DFT results

free-standing (110) slab of polar orthorhombic (Pca21) Hf0.5Zr0.5O2 with 8 cation layers, polar along c, Hf and Zr ordered in alternate layers, after adsorption of 4 H2O on each face of the 37 Å² cell by r²SCAN+rVV10 (remark: not checked against measurements) => surface stress along the cell's 5.06 Å edge (positive if tensile) -0.63 N/m, surface stress perpendicular to the cell's 5.06 Å edge (positive if tensile) -0.31 N/m, magnitude of the shear surface stress along the cell's 5.06 Å edge 0.00 N/m
free-standing (101) slab of polar orthorhombic (Pca21) ZrO2 with 8 cation layers, P along [001], double-sided H2O adsorption (4 per face) with 1 H⁺ removed at P+ and re-adsorbed at P−, all per 37 Å² cell by r²SCAN+rVV10 (remark: not checked against measurements) => surface stress along the cell's 5.06 Å edge (positive if tensile) -0.05 N/m, surface stress perpendicular to the cell's 5.06 Å edge (positive if tensile) 0.20 N/m, magnitude of the shear surface stress along the cell's 5.06 Å edge 0.46 N/m